Computed values

At the mBEEF level, Ta2CrFe2Ru [No. 12] (remark: doubtful: it includes the strain energy of another functional's geometry) shows an energy of mixing from Ta2CrFe3 and Ta2CrRu3 in the R-3m structure of -21.62 meV/atom.